First-principles data

Calculations on Cs4IrS4 (C2/m) (+1.5% uniaxial strain along [100]) with r2SCAN (remark: not the ground state) yield a volume of 35.9 Å³/atom.

With HSE06, we obtain for orthorhombic TaMoIr2Co4 (Amm2) (remark: doubtful: the cell isn't fully relaxed) a volume of 13.7 Å³/atom.